DFT results

| Crystal | System | Theory | Remark | Result |
|---|---|---|---|---|
| Pca2₁ Hf$_{0.5}$Zr$_{0.5}$O$_{2}$ with 3.12% Ge on the cation sites | σ = 0, Zr$_{16}$Hf$_{15}$GeO$_{64}$ SQS (one configuration), monodomain, direction 1 = longest axis, direction 3 = +P defined from the fluorite structure | GGA-PBEsol | not checked against measurements | d$_{33}$ -2.2 pm/V; d$_{31}$ -3.5 pm/V; d$_{32}$ -2.3 pm/V; d$_{15}$ -3.7 pm/V; d$_{24}$ 9.5 pm/V; effective piezoelectric coefficient d33,f of a clamped film along c -4.02 pm/V |
| polar orthorhombic ZrO$_{2}$ whose cation sites are 12.5% Gd and 6.25% Ge, with 3.12% of the O sites vacant to compensate | σ = 0, Zr$_{26}$Gd$_{4}$Ge$_{2}$O$_{62}$ SQS (one configuration), monodomain, direction 1 = longest axis, direction 3 = +P defined from the fluorite structure | GGA-PBEsol | not checked against measurements; the polar phase is strongly distorted; functionals disagree widely | d$_{33}$ -3.7 pm/V; effective piezoelectric coefficient d33,f of a clamped film along c -2.53 pm/V |
| wz-Al$_{0.75}$Sc$_{0.25}$N:Zn,Zr with 2.08% Zn and 2.08% Zr as percentages of all cation sites | single-domain, fully relaxed Al$_{34}$Sc$_{12}$ZrZnN$_{48}$ supercell, one special quasi-random structure | HSE | the same calculation in r2SCAN+rVV10 missed its lab check | d$_{33}$ 15.3 pm/V; d$_{31}$ -5.7 pm/V; d$_{15}$ -2.7 pm/V; effective piezoelectric coefficient d33,f of a clamped film along c 9.23 pm/V |
| polar orthorhombic (Pca21) Hf0.5Zr0.5O2 with Pb on 3.12% of the cation sites and compensating vacancies on 1.56% of the O sites | stress-free, one quasi-random Zr16Hf15PbO63 cell, single domain, axis 1 the long one and 3 along the polarization as counted from fluorite | r2SCAN+rVV10 | not checked against measurements | d$_{33}$ -2.2 pm/V; d$_{31}$ -2.6 pm/V; d$_{32}$ -3.1 pm/V; d$_{15}$ -2.7 pm/V; d$_{24}$ 7.5 pm/V; effective piezoelectric coefficient d33,f of a clamped film along c -3.92 pm/V |
| polar orthorhombic (Pca21) Hf0.5Zr0.5O2 with Eu on 18.8% of the cation sites and compensating vacancies on 4.69% of the O sites | stress-free, one quasi-random Hf13Zr13Eu6O61 cell, single domain, axis 1 the long one and 3 along the polarization as counted from fluorite | HSE | not checked against measurements; the polar phase is strongly distorted; a more distorted form of the stress-free polar phase is lower | d$_{33}$ -0.9 pm/V; d$_{31}$ 0.3 pm/V; d$_{32}$ -1.1 pm/V; d$_{15}$ -0.4 pm/V; d$_{24}$ 9.2 pm/V; effective piezoelectric coefficient d33,f of a clamped film along c -1.18 pm/V |
| wz-GaN:Ca,Ge with 16.7% Ca and 16.7% Ge as percentages of all cation sites | single-domain, fully relaxed Ga$_{32}$Ca$_{8}$Ge$_{8}$N$_{48}$ supercell, one special quasi-random structure | LDA | the same calculation in r2SCAN+rVV10 missed its lab check | d$_{33}$ 5.2 pm/V; d$_{31}$ -2.5 pm/V; d$_{15}$ -4.7 pm/V; effective piezoelectric coefficient d33,f of a clamped film along c 3.31 pm/V |
| wurtzite AlN with Mg on 4.17% of the cation sites and Si on 4.17% of the cation sites | stress-free, one quasi-random Al44Mg2Si2N48 cell, single domain | LDA | the same calculation in r2SCAN+rVV10 missed its lab check | d$_{33}$ 6.0 pm/V; d$_{31}$ -2.5 pm/V; d$_{15}$ -3.2 pm/V; effective piezoelectric coefficient d33,f of a clamped film along c 4.48 pm/V |
| orthorhombic Pca2_1 ZrO$_{2}$:Y (6.25% of cation sites) with compensating vacancies on 1.56% and additional uncompensated vacancies on 3.12% of the O sites | σ = 0, Zr$_{30}$Y$_{2}$O$_{61}$ SQS (one configuration), monodomain, direction 1 = longest axis, direction 3 = +P defined from the fluorite structure | LDA | not checked against measurements | d$_{33}$ -4.8 pm/V; d$_{31}$ 1.3 pm/V; d$_{32}$ -2.9 pm/V; d$_{15}$ -0.5 pm/V; d$_{24}$ 9.7 pm/V; effective piezoelectric coefficient d33,f of a clamped film along c -5.43 pm/V |
| wurtzite GaN doped with O (12.5% of anion sites), charge-compensated by cation vacancies (4.17% of cation sites) | Ga$_{46}$N$_{42}$O$_{6}$ supercell, zero stress, monodomain | r2SCAN+rVV10 | this method missed its lab check | d$_{33}$ 3.0 pm/V; d$_{31}$ -1.6 pm/V; d$_{15}$ -3.7 pm/V; effective piezoelectric coefficient d33,f of a clamped film along c 2.23 pm/V |
| B4-type AlN with 25% of its cation sites occupied by La, columnar dopant ordering along the c axis | Al$_{36}$La$_{12}$N$_{48}$ supercell, zero stress, monodomain | HSE | the same calculation in r2SCAN+rVV10 missed its lab check | d$_{33}$ 3.6 pm/V; d$_{31}$ -1.9 pm/V; d$_{15}$ -6.9 pm/V; effective piezoelectric coefficient d33,f of a clamped film along c 2.60 pm/V |
| polar orthorhombic (Pca21) Hf0.5Zr0.5O2 with Al on 12.5% of the cation sites and F on 6.25% of the anion sites | stress-free, one quasi-random Hf14Zr14Al4O60F4 cell, single domain, axis 1 the long one and 3 along the polarization as counted from fluorite | HSE | not checked against measurements; a more distorted form of the stress-free polar phase is lower; uncertain, as one strain is very soft | d$_{33}$ -4.7 pm/V; d$_{31}$ -15.8 pm/V; d$_{32}$ 0.5 pm/V; d$_{15}$ -25.6 pm/V; d$_{24}$ 5.4 pm/V |
| Hf$_{0.75}$Zr$_{0.25}$O$_{2}$, polar orthorhombic Pca21 structure, O sublattice 1.56% vacant with no charge compensation | σ = 0, Hf$_{24}$Zr$_{8}$O$_{63}$ SQS (one configuration), monodomain, direction 1 = longest axis, direction 3 = +P defined from the fluorite structure | GGA-PBEsol | not checked against measurements | d$_{33}$ -2.8 pm/V; d$_{31}$ -2.1 pm/V; d$_{32}$ -2.1 pm/V; d$_{15}$ -2.4 pm/V; d$_{24}$ 8.0 pm/V; effective piezoelectric coefficient d33,f of a clamped film along c -4.21 pm/V |
| polar orthorhombic HfO$_{2}$ whose cation sites are 3.12% Y and 3.12% Gd, with 1.56% of the O sites vacant to compensate | σ = 0, Hf$_{30}$YGdO$_{63}$ SQS (one configuration), monodomain, direction 1 = longest axis, direction 3 = +P defined from the fluorite structure | GGA-PBEsol | not checked against measurements | d$_{33}$ -2.2 pm/V; d$_{31}$ -2.1 pm/V; d$_{32}$ -2.1 pm/V; d$_{15}$ -2.4 pm/V; d$_{24}$ 7.4 pm/V; effective piezoelectric coefficient d33,f of a clamped film along c -3.53 pm/V |
| polar o-ZrO$_{2}$ co-doped with cation-site Y (6.25%) and anion-site F (3.12%) | σ = 0, Zr$_{30}$Y$_{2}$O$_{62}$F$_{2}$ SQS (one configuration), monodomain, direction 1 = longest axis, direction 3 = +P defined from the fluorite structure | GGA-PBEsol | not checked against measurements | d$_{33}$ -2.3 pm/V; d$_{31}$ -2.2 pm/V; d$_{32}$ -3.0 pm/V; d$_{15}$ -3.2 pm/V; d$_{24}$ 9.4 pm/V; effective piezoelectric coefficient d33,f of a clamped film along c -4.08 pm/V |
| wurtzite Ga$_{0.75}$Sc$_{0.25}$N alloyed with Al at 33.3% of the cation sites | single-domain, fully relaxed Ga$_{20}$Al$_{16}$Sc$_{12}$N$_{48}$ supercell, one special quasi-random structure | LDA | the same calculation in r2SCAN+rVV10 missed its lab check | d$_{33}$ 12.5 pm/V; d$_{31}$ -4.9 pm/V; d$_{15}$ -3.5 pm/V; effective piezoelectric coefficient d33,f of a clamped film along c 7.65 pm/V |
| wurtzite AlN alloyed with Gd at 25% of the cation sites | single-domain, fully relaxed Al$_{36}$Gd$_{12}$N$_{48}$ supercell, one special quasi-random structure | HSE | the same calculation in r2SCAN+rVV10 missed its lab check | d$_{33}$ 10.4 pm/V; d$_{31}$ -4.7 pm/V; d$_{15}$ -5.2 pm/V; effective piezoelectric coefficient d33,f of a clamped film along c 6.36 pm/V |